Simulation summary

| compound | case | functional | remark | C–H bond length [Å] | length of the C-Si bond to the substrate [Å] | perpendicular height above the outermost heavy atom of the adsorbate-free substrate [Å] |
|---|---|---|---|---|---|---|
| Cl-terminated Si(100)-(2×1) (one Cl per dimer atom) | C atom (in CH3; bonded to 3 H, and to Si of the surface) of reacted AlMe2Cl (split into CH3AlCl2 (with Cl from the slab, with no bond to the surface) and CH3 (on Si)), adsorbed at an areal density of 0.85/nm² | r2SCAN+rVV10 | other products may be lower | 1.09 | 1.89 | -0.1 |